| crystal | symmetry | theory | ΔH_mix relative to ZnS (F-43m) and ZnSe (F-43m) [meV per atom] |
|---|---|---|---|
| Zn₄Se₃S | P-43m | vdW-DF3-opt2 | 7.091 |